Computed values

## CrNbS4 in P-6m2, cobalt incorporated on the chromium sublattice (CoCr), site fraction 1/4
optB86b-vdW results
remark: doubtful: it includes the strain energy of another functional's geometry
substitution energy E_sub: 1.9 eV